Calculated properties

* monoclinic hafnium dioxide [P2₁/c], Mg_{Hf}-V_{O} complex, charge +1, spin 1/2, on the O site with 3 Hf at a mean 2.08 Å, about C1 symmetry, nucleus: O with 3 Hf at 2.04 to 2.17 Å, 2.58 Å from the atom with the most spin: DD-PBE0 on HSE06 geometries (remark: this charge is never the stable one; the sign means little, as η is near 1) electric quadrupole interaction constant eQV_zz/h of O-17 1.51 MHz
* alpha-quartz SiO2 [P3221], Ge on Si's site next to N on O's site, charge 0, spin 1/2, about C1 symmetry, nucleus: O with 1 Si at 1.62 Å and 1 Ge at 1.73 Å, 2.85 Å from the atom with the most spin: r²SCAN on HSE06 geometries electric quadrupole interaction constant eQV_zz/h of O-17 -6.16 MHz, ∫(ρ↑ − ρ↓) dV over the atom's Voronoi cell 0.013 electrons
* sapphire (aluminium oxide), Cᵢ, charge +1, spin 1/2, about C1 symmetry, nucleus: O with 4 Al at 1.86 to 1.91 Å, 2.36 Å from the atom with the most spin: PBEsol on HSE06 geometries (remark: this charge is never the stable one; the sign means little, as η is near 1) electric quadrupole interaction constant eQV_zz/h of O-17 2.75 MHz